Calculated properties

We ran PBE+U on Li2WNi3O8 (space group P63mc) and found that its volume is 10.3 Å³ per atom.